First-principles data

orthorhombic YMoO3 in Pnma, No. 62 | DFT-r2SCAN | largest atomic moment: 1.50 μB | magnetisation: 0.00 T | lead of parallel spins over the best other order: -156 meV per magnetic atom
orthorhombic CaMnHf2Se6 in Fdd2, No. 43 | DFT-r2SCAN | density: 5.99 g/cm³ | energy above competing phases: 59 meV/atom | cohesive energy: 4.85 eV/atom
rhombohedral NaTi3N4 in R-3m, No. 166 | r2SCAN, Reuss's bound at 300 K | Reuss bulk modulus at 300 K by r2SCAN: 171.1 GPa
SrMo2O6 in P-1, no spin | DFT-r2SCAN | formation energy: -2.49 eV/atom
monoclinic TiBO3 in C2/c, No. 15 | DFT-HSE06 | calculated band gap: 2.54 eV
tetragonal Cs2TlMnBr3Cl3 in I4/mmm, No. 139 | DFT-HSE06 | calculated band gap: 1.39 eV
orthorhombic La2ScN3 in Pmmn, No. 59 | DFT-r2SCAN | density: 6.20 g/cm³ | energy above competing phases: 71 meV/atom | cohesive energy: 6.05 eV/atom
Mg4SiN4 in Pbca | DFT-r2SCAN | density: 2.90 g/cm³ | cohesive energy: 4.48 eV/atom
RuNF2 in P21/c | PET-MAD, harmonic, on a structure that the potential relaxed and DFT didn't | lowest optical phonon at Γ (negative if imaginary) by a learned potential: 93 cm⁻¹ | highest phonon at Γ without the LO shift by a learned potential: 2140 cm⁻¹ | lowest phonon among the waves that double the cell (negative if imaginary) by a learned potential: 56 cm⁻¹ | most imaginary phonon (negative, or 0 if there is none) by a learned potential: 0 cm⁻¹ | top of the phonon spectrum by a learned potential: 2141 cm⁻¹ | mean phonon frequency by a learned potential: 384 cm⁻¹
triclinic Ca2MnNbO6 in P1, No. 1 | DFT-HSE06 | calculated band gap: 0.11 eV
cubic Nb8Fe7CoSb8 in F-43m, No. 216 | DFT-r2SCAN | shear modulus: 87 GPa | Young's modulus: 224 GPa
BiAlO3 in Cc | the RPA on the rivals' mixture (on r2SCAN's orbitals) | energy above the rivals' mixture by the RPA: 73 meV per atom